Simulation summary

Q: What does r²SCAN+rVV10 + transition-state theory with a kT/h prefactor give for a Ge dangling bond backed by two Si and one Ge near the interface of SiO2 on relaxed Si0.25Ge0.75(001) (0.9 Å into the Si0.25Ge0.75 from interface 1, total charge 0, reaction: Ge• + HF → Ge-F + H) (remark: one path at one site in one model; the released atom ends up bonded, not free; an end point may not be fully relaxed; not checked against measurements)?
A: The common logarithm of the forward rate coefficient in s⁻¹, with zero-point correction, at 125 °C is 0.7 and the common logarithm of the forward rate coefficient in s⁻¹, with zero-point correction, at 400 °C is 5.9.

Q: What does r²SCAN + transition-state theory with a kT/h prefactor give for oxygen vacancy near the interface of silicon (001) with Si4O5N2 (1.9 Å into the amorphous Si4O5N2 from interface 1, total charge 0, reaction: Si-Si + HF → Si-F + H-Si) (remark: one path at one site in one model; not checked against measurements)?
A: The common logarithm of the forward rate coefficient in s⁻¹, with zero-point correction, at 125 °C is 6.5, the common logarithm of the forward rate coefficient in s⁻¹, with zero-point correction, at 400 °C is 9.4, the log10 of the ZPE-corrected reverse rate constant in s⁻¹ at 125 °C is -13.6 and the log10 of the ZPE-corrected reverse rate constant in s⁻¹ at 400 °C is -2.6.

Q: What does HSE06 + transition-state theory with a kT/h prefactor give for a 2Si+1Ga-backed N dangling-bond trap near Si3N4 on polar-face Al0.25Ga0.75N (1.4 Å into the amorphous Si3N4 from interface 1, the metal face, (0001), of Al0.25Ga0.75N against Si3N4, total charge 0, reaction: N-H → bare N + H on a nearby anion) (remark: one path at one site in one model; a route with other bond changes is lower; not checked against measurements)?
A: The common logarithm of the forward rate coefficient in s⁻¹, with zero-point correction, at 125 °C is -1.9, the common logarithm of the forward rate coefficient in s⁻¹, with zero-point correction, at 400 °C is 4.4, the log10 of the ZPE-corrected reverse rate constant in s⁻¹ at 125 °C is 10.3 and the log10 of the ZPE-corrected reverse rate constant in s⁻¹ at 400 °C is 11.6.

Q: What does LC-ωPBE + transition-state theory with a kT/h prefactor give for a Si₂Ge≡Si• centre near the interface of SiO2 on Si0.5Ge0.5(001) pseudomorphically strained to Si (0.8 Å into the Si0.5Ge0.5 from interface 2, total charge 0, reaction: Si• + HCl → Si-Cl + H) (remark: one path at one site in one model; a route with other bond changes is lower; the released atom ends up bonded, not free; not checked against measurements)?
A: The common logarithm of the forward rate coefficient in s⁻¹, with zero-point correction, at 125 °C is 4.3, the common logarithm of the forward rate coefficient in s⁻¹, with zero-point correction, at 400 °C is 8.0, the log10 of the ZPE-corrected reverse rate constant in s⁻¹ at 125 °C is -7.9 and the log10 of the ZPE-corrected reverse rate constant in s⁻¹ at 400 °C is 0.8.